Task: estimate the HSE06 result for Cu3Au-type Cu<sub>3</sub>Pt (ε<sub>biax</sub> = -1.2% in the (001) plane) (remark: doubtful).
Answer: Fermi velocity averaged over the Fermi surface 8.494 10⁵ m/s

Q: What does r2SCAN give for Cu3Au-type Pt<sub>3</sub>V (under uniaxial strain of -1% in the [111] direction) (remark: doubtful)?
A: The Fermi velocity averaged over the Fermi surface is 2.944 10⁵ m/s.

Q: What does HSE12 give for ZrPd2Mg [Fm-3m] (remark: doubtful)?
A: The Fermi velocity averaged over the Fermi surface is 7.167 10⁵ m/s.

Task: estimate the HSE06 result for Au3Li [P4/mmm] (on the lattice of Au3Zn) (remark: doubtful).
Answer: Fermi velocity averaged over the Fermi surface 10.21 10⁵ m/s

Q: What does HSE06 give for IrPt2Pd [P4/mmm] (on the lattice of CoPt2Pd)?
A: The Fermi velocity averaged over the Fermi surface is 3.962 10⁵ m/s.

Q: What does LDA+SOC give for YRhC2 [Amm2] (+2% uniaxial strain along [010], other dimensions held) (remark: doubtful)?
A: The Fermi velocity averaged over the Fermi surface is 3.490 10⁵ m/s.

Q: What does PBEsol give for SrPb2Bi [P4/mmm] (+1.6% biaxial strain in the (110) plane, other dimensions held)?
A: The Fermi velocity averaged over the Fermi surface is 6.311 10⁵ m/s, the total energy per atom referenced to zero strain is 4.759 meV per atom and the mean in-plane stress σ<sub>∥</sub> (positive = tensile) is 1.486 GPa.

Q: What does WC give for AlZn<sub>2</sub> [P-3m1, trigonal] (remark: doubtful)?
A: The Fermi velocity averaged over the Fermi surface is 12.33 10⁵ m/s.

Q: What does r2SCAN give for ordered ZrW<sub>0.5</sub>Mo<sub>0.5</sub> [P4mm, tetragonal] (remark: doubtful)?
A: The Fermi velocity averaged over the Fermi surface is 3.691 10⁵ m/s.

Task: estimate the r2SCAN result for ordered W<sub>0.5</sub>Mo<sub>0.5</sub>Pt [P4/mmm, tetragonal] (using the WMoRh<sub>2</sub> cell parameters) (remark: doubtful).
Answer: Fermi velocity averaged over the Fermi surface 3.848 10⁵ m/s

Q: What does r2SCAN give for ZnAgIn<sub>2</sub> [Pm, monoclinic] (remark: doubtful)?
A: The Fermi velocity averaged over the Fermi surface is 11.92 10⁵ m/s.

Task: estimate the LDA (VWN) result for CuCaB [P-6m2, hexagonal] (remark: doubtful).
Answer: Fermi velocity averaged over the Fermi surface 4.647 10⁵ m/s

Q: What does AM05 give for CaAg2In [Fm-3m] (on the lattice of YAg2In) (remark: doubtful)?
A: The Fermi velocity averaged over the Fermi surface is 7.964 10⁵ m/s.

Q: What does r2SCAN give for RuAl3 [P-3m1] (remark: doubtful)?
A: The Fermi velocity averaged over the Fermi surface is 5.938 10⁵ m/s.

Q: What does rMS-RPBEl give for AuMo [Pmmn, orthorhombic] (using the TaAu cell parameters) (remark: doubtful)?
A: The Fermi velocity averaged over the Fermi surface is 3.563 10⁵ m/s.

Q: What does rSCAN give for PdRuLa<sub>2</sub> [P4/mmm, tetragonal] (remark: doubtful)?
A: The Fermi velocity averaged over the Fermi surface is 4.362 10⁵ m/s.

Q: What does LDA give for BiSbAs<sub>2</sub> [R3m, rhombohedral] (under uniaxial strain of -1% in the [1-100] direction) (remark: doubtful)?
A: The Fermi velocity averaged over the Fermi surface is 5.466 10⁵ m/s.

Q: What does SCAN give for AuCa<sub>2</sub> [I4/mmm, tetragonal] (using the Ca<sub>2</sub>Rh cell parameters)?
A: The Fermi velocity averaged over the Fermi surface is 5.688 10⁵ m/s.

Task: estimate the r2SCAN result for GaMg<sub>2</sub>Ag [R3m, rhombohedral].
Answer: Fermi velocity averaged over the Fermi surface 8.919 10⁵ m/s

Q: What does r2SCAN give for Ir<sub>2</sub>YCa [P4/mmm, tetragonal] (remark: doubtful)?
A: The Fermi velocity averaged over the Fermi surface is 7.044 10⁵ m/s.

Q: What does TPSS give for ZnIn [Fd-3m, cubic] (remark: doubtful)?
A: The Fermi velocity averaged over the Fermi surface is 13.10 10⁵ m/s.

Q: What does HSE06+D3(BJ) give for moncheite (platinum ditelluride) (remark: doubtful)?
A: The Fermi velocity averaged over the Fermi surface is 6.013 10⁵ m/s.

Q: What does optB88-vdW give for zirconium monosulfide [P4/nmm, tetragonal] ((110)-plane biaxial strain: +1.6%, cell clamped out of plane) (remark: doubtful)?
A: The Fermi velocity averaged over the Fermi surface is 4.422 10⁵ m/s.

Q: What does LAK give for PtW [Pmma, orthorhombic]?
A: The Fermi velocity averaged over the Fermi surface is 4.444 10⁵ m/s.